Within r2SCAN, CdHg3S4 (space group P-43m) (-1.5% biaxial strain in the (110) plane) is found to have a strain energy E<sub>s</sub> of 3.057 meV atom⁻¹ and a mean in-plane normal stress in the tension-positive convention of -1.183 GPa. CuZrPO5 (space group C2/c) was studied in r2SCAN (remark: doubtful), where its effective mass of electrons equals 1.49 mₑ. Within optPBE-vdW, Ba3SrCu4O8 (space group Cm) (+3% biaxial strain in the (010) plane, other dimensions held) (remark: doubtful) is found to have a strain energy E<sub>s</sub> of 16.08 meV atom⁻¹. CuGeSe2 (space group R-3m) was studied in PBEsol, where its mean atomic volume equals 18.4 Å^3/atom. C14H4Te12 (space group P-1) was studied in TM, where its theoretical minimum direct band gap equals 0.506 eV. Within LDA, Mn<sub>2</sub>P (space group P6<sub>3</sub>/mmc) is found to have a DOS within ~0.2 eV of E<sub>F</sub> of 0.752 states/eV per atom. Within SCAN+rVV10, HfMnPt2 (space group P4/mmm) is found to have a theoretical E<sub>gap</sub> of 0.00 eV. Within PBEsol, Y4PtAl3 (space group Pmm2) (-3% biaxial strain in the (010) plane) is found to have a DOS within ~0.2 eV of E<sub>F</sub> of 0.857 states/eV per atom, a strain energy E<sub>s</sub> of 16.74 meV atom⁻¹ and a mean in-plane normal stress in the tension-positive convention of -3.963 GPa. Within PET-MAD-S 1.6 (machine-learned potential), La2Ir3GaSi4 (space group P-4m2) (at 1.5 GPa) is found to have a mean atomic volume of 17.7 Å^3/atom. Within SevenNet-l3i5 (machine-learned potential), VMo2Mn6Si3 (space group C2/m) is found to have a formation energy of -0.32 eV/atom. Nb5Al3C (space group P63/mcm) was studied in PET-OMAD-S (machine-learned potential) (remark: without LO-TO splitting), where its ω<sub>max</sub>(Γ) equals 662 1/cm. Co<sub>8</sub>Mn<sub>3</sub>FeGa<sub>4</sub> (space group Pm-3m) was studied in SevenNet-0 (machine-learned potential), where its mean atomic volume equals 11.8 Å^3/atom. L12 PtCo<sub>3</sub> (in the unit cell of PtCu<sub>3</sub>) was studied in PBEsol (remark: without LO-TO splitting), where its ω<sub>max</sub>(Γ) equals 189 1/cm. F (space group I-43m) was studied in mBEEF (remark: doubtful), where its direction-averaged hole mass m<sub>h</sub> (harmonic mean) equals 6.994 mₑ. Within PBEsol, Ca2Zn2GeSn (space group P-6m2) is found to have a formation energy of -0.51 eV/atom. Within r2SCAN, NbCoCu<sub>4</sub> (space group F-43m) ((001) in-plane biaxial strain of +3%) is found to have a strain energy E<sub>s</sub> of 20.91 meV atom⁻¹ and a mean in-plane normal stress in the tension-positive convention of 8.664 GPa.